{"formula": "CeLi3Te6Th2", "sg": "C2/m, No. 12", "xc": "r²SCAN+rVV10", "sizes of spin moments (with spin-orbit coupling, Ce) [μB]": 1.09}
{"formula": "Hf3Ru4Sb", "sg": "R-3m", "xc": "r2SCAN meta-GGA", "interband ε2 (3 eV)": 21, "interband ε2 (5 eV)": 15}
{"formula": "In4Ni2SrY", "sg": "Amm2, No. 38", "xc": "r2SCAN meta-GGA", "reflectance (450 nm) [%]": 50, "reflectance (550 nm) [%]": 51, "reflectance (633 nm) [%]": 54, "reflectance (650 nm) [%]": 54}
{"formula": "CrP2V", "sg": "P-3m1, No. 164", "xc": "r2SCAN meta-GGA", "mean Bader charge (V) [e]": 1.24, "mean Bader charge (Cr) [e]": 1.03, "mean Bader charge (P) [e]": -1.14}
{"formula": "Cl5SbTl2", "sg": "C2, No. 5", "xc": "r²SCAN+rVV10", "mean electron mass [m_e]": 0.55}
{"formula": "Mg2Pd2Sc", "sg": "C2/m, No. 12", "xc": "r2SCAN meta-GGA", "unscreened plasma energy of free electrons [eV]": 4.65, "least unscreened plasma energy over polarisations [eV]": 3.70, "lowest plasmon [eV]": 11.91, "plasmonic quality −ε1/ε2 at 633 nm": 0.59, "sunlight absorbed by an opaque piece [%]": 38, "daylight through a 10 nm film [%]": 33}
{"formula": "H8Mn5O12S", "sg": "P-1, No. 2", "xc": "HSE06 hybrid DFT", "calculated least direct gap [eV]": 3.71}
{"formula": "CoNi4", "sg": "R-3m, No. 166", "xc": "r2SCAN meta-GGA", "site moments (Co) [μB]": 1.99}